## CH<sub>8</sub>BN (#62)
DFT-HSE06 results
calculated band-gap energy: 7.7 eV

## RbCuC2 (P42/mmc)
DFT-HSE06 results
calculated band-gap energy: 3.1 eV

## Fr<sub>2</sub>LiLaI<sub>6</sub> (#225)
DFT-HSE06 results
calculated band-gap energy: 4.1 eV

## Cs<sub>3</sub>VO(CO<sub>3</sub>)(O<sub>2</sub>)<sub>2</sub> (#8)
DFT-HSE06 results
calculated band-gap energy: 4.1 eV

## Ba1 Br8 In2 U1 (P2/m, no. 10)
DFT-HSE06 results
calculated band-gap energy: 2.1 eV

## Cs<sub>3</sub>LiHg<sub>2</sub>F<sub>9</sub> (#164)
DFT-HSE06 results
calculated band-gap energy: 0.0 eV

## K<sub>2</sub>PbVCl<sub>8</sub> (#10)
DFT-HSE06 results
calculated band-gap energy: 1.3 eV

## TlNpH<sub>2</sub>F<sub>8</sub> (#2)
r2SCAN+rVV10 results
calculated band-gap energy: 1.3 eV

## LiMnUS<sub>4</sub> (#74)
DFT-HSE06 results
calculated band-gap energy: 1.0 eV

## CsCo2PuBr8 (R-3)
DFT-HSE06 results
calculated band-gap energy: 3.1 eV

## LaHI2 (R3m)
r2SCAN+rVV10 results
calculated band-gap energy: 3.4 eV

## Cm<sub>2</sub>SBr<sub>4</sub> (#15)
DFT-HSE06 results
calculated band-gap energy: 4.1 eV

## Ca2MgPoO6 (P21/c)
DFT-HSE06 results
calculated band-gap energy: 3.3 eV

## Rb<sub>2</sub>NaNiBr<sub>6</sub> (#166)
DFT-HSE06 results
calculated band-gap energy: 0.0 eV

## C<sub>8</sub>H<sub>10</sub>F<sub>2</sub>N<sub>6</sub>O<sub>3</sub> (#2)
DFT-HSE06 results
calculated band-gap energy: 4.0 eV

## Na<sub>2</sub>Cr<sub>2</sub>TaSe<sub>6</sub> (#12)
DFT-HSE06 results
calculated band-gap energy: 0.8 eV